When a polar o-phase (Pca21) Hf0.5Zr0.5O2 (101) film with 8 layers of metal ions and vacuum on both sides (polar axis along c, alternating Hf and Zr planes, 3 HCl adsorbed per 37 Å² surface cell on each side) is calculated with PBEsol on r²SCAN+rVV10 geometries (remark: not checked against measurements), the E_rel of the parent crystal (reference: bulk monoclinic P21/c) is 55.2 meV per cation.
When a polar o-phase (Pca21) ZrO2 (011) film with 12 layers of metal ions and vacuum on both sides (without surface passivation, polar axis along [001]) is calculated with PBEsol on r²SCAN+rVV10 geometries (remark: not checked against measurements), the E_rel of the parent crystal (reference: bulk monoclinic P21/c) is 52.3 meV per cation.